Simulation summary

Calculations on bis(cyclopentadienyl)dimethylhafnium adsorbed on a full inhibitor layer of butylphosphonic acid (bound by BuPO3H2 → PC4H10O3* + ½ H2; 5.4 per nm²), less one molecule per cell, on clean W(110) (lateral cell area: 1.48 nm²) with r2SCAN+rVV10 (remark: its electronic state is in doubt; the reference layer relaxed to a lower form) yield a shortest H···H distance between the molecule and an inhibitor of 2.33 Å, a vertical distance of the precursor's Hf above the undisturbed layer's highest heavy atom of 3.3 Å and a Bader charge of the adsorbate of 0.01 e.
Calculations on methoxo(methyl)bis(methylcyclopentadienyl)hafnium adsorbed on a full inhibitor layer of aniline (bound by aniline → C6H6N* + ½ H2; 5.4 per nm²) on clean Cu(111) (lateral cell area: 1.48 nm²) with r2SCAN+rVV10 yield a shortest H···H distance between the molecule and an inhibitor of 2.20 Å, a vertical distance of the precursor's Hf above the undisturbed layer's highest heavy atom of 4.1 Å and a Bader charge of the adsorbate of 0.00 e.
Calculations on tetrakis(ethylmethylamido)hafnium adsorbed on a full inhibitor layer of butylphosphonic acid (bound by BuPO3H2 → PC4H10O3* + ½ H2; 5.7 per nm²) on clean Ru(0001) (lateral cell area: 1.57 nm²) with r2SCAN+rVV10 (remark: the reference layer relaxed to a lower form) yield a shortest H···H distance between the molecule and an inhibitor of 2.18 Å, a vertical distance of the precursor's Hf above the undisturbed layer's highest heavy atom of 3.1 Å and a Bader charge of the adsorbate of 0.01 e.